## CeCoGe2 (Cmcm)
PBEsol, quasi-harmonic to first order results
average linear thermal expansion coefficient from 300 to 1000 K calculated with PBEsol: 12.0 10⁻⁶/K
mean linear thermal expansivity at room temperature calculated with the PBEsol functional: 10.9 10⁻⁶/K
PBEsol Grüneisen parameter γ at room temperature: 1.63
thermal pressure coefficient αK_T at room temperature (PBEsol): 3.72 MPa/K